- polar-face SiO2/4H-SiC interface model 4, C atom (bonded to 1 H at 1.08 Å, 1 C at 1.55 Å and 2 Si at 1.85 to 1.93 Å; 1.2 Å from the defect's centre; 1.5 Å into the 4H-SiC from the interface at the Si face (0001) of 4H-SiC) at a regular C-C bond with added 2 F (charge 0; 0.4 Å into the 4H-SiC from the interface at the Si face (0001) of 4H-SiC) in a stack: HSE06 (remark: one small model of the interface; a bond of the stack has broken; the named bond stays whole, and another breaks) intrinsic-atomic-orbital (IAO) charge of C (ground state) -0.70 e
- In-Zn-O in the amorphous phase (In:Zn at. ratio 1:2), Zn atom (bonded to 5 O; 3.66 Å from the defect) at an O vacancy holding two H (charge 0; as two H on metals; the missing O was bonded to 2 In and 1 Zn; nearest metals Zn at 1.8 Å, In at 1.9 Å, In at 2.4 Å, In at 3.1 Å and Zn at 3.6 Å): HSE06 on r2SCAN geometries (remark: such values missed their lab check; a learned potential made the glass) quadrupole coupling C_Q of ⁶⁷Zn -29.9 MHz